Compound & Space group & System & Functional & Calculated electronic band gap [eV] \\
\hline
InGa2AlAs4 & Pm & -1.5% uniaxial strain along [100] & PBE0@PBE & 1.7 \\